DFT results

a-InGaZnO₄ (cooling rate 270 K/ps), O atom (bonded to 1 In and 3 Zn; 3.31 Å from the defect) at an O vacancy holding two H (charge +2; as one H on metal and a hydroxyl; the missing O was bonded to 1 In, 1 Ga and 2 Zn; nearest metals Ga at 1.8 Å, In at 2.1 Å, Zn at 2.4 Å, Zn at 2.5 Å and In at 3.5 Å) by HSE06 on r2SCAN geometries (remark: such values missed their lab check; a learned potential made the glass) -> C_Q(¹⁷O) 2.78 MHz